First-principles data

Within ωB97M-V//r2SCAN+rVV10 with a CCSD(T) cluster correction, the reaction GeH4(g) + Cl* → H* + GeH3Cl(g) (exchange with a surface group; the two bonds swap partners) at a surface Si atom on chlorine-passivated silicon (110) surface (periodic surface cell, 1.25 nm²) (remark: not checked against measurements; includes the strain of a crowded layer) is found to have an activation barrier (from the adsorbed state) of 2.53 eV, a transition-state energy (relative to the separated reactants) of 2.34 eV, a reverse barrier (from the adsorbed products) of 2.83 eV and an overall barrier (largest rise from any state to a later one, desorption included) of 2.53 eV.

Within rev-vdW-DF2//r2SCAN+rVV10, the reaction CHO2* → H* + CO2 at a full inhibitor layer of HCOOH (bound by HCOOH → CHO2* + ½ H2; 5.6 per nm²) on clean (100)-oriented TiN surface (simulation cell cross-section 1.78 nm²) (remark: r2SCAN+rVV10 missed its lab check on layers' densities and losses; a higher saddle may lie on the way) is found to have an activation barrier of 2.07 eV.